First-principles data

r²SCAN with HSE06 band edges gives substitutional Li on the Zn site in Sr2ZnS3 [Pnma] a number of singly occupied orbitals in the +1 charge state of 0.00, a number of singly occupied orbitals in the 0 charge state of 1 and a number of singly occupied orbitals in the -1 charge state of 0.00.

r²SCAN+rVV10 predicts that a statistically disordered mixed crystal of Ca0.743Pb0.257Te [Fm-3m] has a ΔE_mix of 12.1 meV atom⁻¹, an interaction parameter Ω of 0.127 eV per shared site, a volumetric mass density of 5.35 g cm⁻³ and a relative volume deviation from Vegard's law of 0.5 %.

r²SCAN predicts that the (110) surface plane of Sc2V3Si4 [P4_12_12] (top layer Sc4VSi4, then 2 Si) has a surface energy σ of 1.93 J m⁻².

r²SCAN+rVV10 predicts that Sb2S3 [P-1] has an exfoliation energy (E_exf) of 18.4 meV/Å², an exfoliation energy E_exf of 100 meV atom⁻¹ and an electrostatic potential step across the monolayer of 0.02 eV.

r²SCAN with HSE06 band edges gives a Ba-site vacancy in NiAs-type BaO a number of singly occupied orbitals in the 0 charge state of 0.00, a number of singly occupied orbitals in the -1 charge state of 1 and a number of singly occupied orbitals in the -2 charge state of 0.00.

r²SCAN with HSE06 band edges predicts that a F-site vacancy in CsBiF6 [R-3] (in the growth that favours it most) has an energy of defect formation with the Fermi level at the gap centre of 0.99 eV.

r²SCAN gives the (110) surface plane of cubic RuSe2 (top layer Se, then Ru2Se2) a surface energy σ of 1.36 J m⁻².

r²SCAN gives the (110) surface of U3Si [I4/mcm] (ending in 4 U over U) a workfunction of 3.48 eV.

r²SCAN predicts that dilute substitutional Zr on the Ta site in rocksalt TaC has a solution energy E_sol at solute saturation of 0.05 eV and a volume change of 3.2 Å³ per solute atom.

r²SCAN predicts that the (301) surface plane of MnIr8 [I4/mmm] (top layer MnIr8, then MnIr8) has a workfunction of 5.39 eV.

r²SCAN gives the (101) surface plane of Nb2RuPdSn2 [I-42d] (top layer half a layer of NbSn, then Pd, from the bulk band edges) an E_vac − E_VBM of 4.79 eV.

r²SCAN predicts that the dilute limit of La doping in D022 TiAl3 [I4/mmm] (remark: it replaces Ti) has a solution energy E_sol at solute saturation of 3.10 eV and a volume change of 24.0 Å³ per solute atom.

r²SCAN predicts that the Al–F complex (Al_Si–F_O) in zircon-type ZrSiO4 has a ΔE relative to the closest pair (lowest found, q = 0, d = 3.32 Å) of 0.76 eV, a ΔE relative to the closest pair (lowest found, q = 0, d = 3.56 Å) of 0.77 eV, a ΔE relative to the closest pair (lowest found, q = 0, d = 4.01 Å) of 0.62 eV and a ΔE relative to the closest pair (lowest found, q = 0, d = 4.36 Å) of 0.78 eV.

r²SCAN+rVV10 predicts that a random alloy of Hf0.481Zr0.519Se2 [P-3m1] has a formation energy from the elements of -1.56 eV per atom.

r²SCAN gives the (101) surface plane of Y2NbRu2 [Immm] (top layer half a layer of Nb, then Y) a workfunction of 3.00 eV.

HSE gives the (0001) surface of La2Si3O9 [P63/m] (ending in La over 3 O, from the bulk band edges) an electron affinity (EA) of -2.52 eV.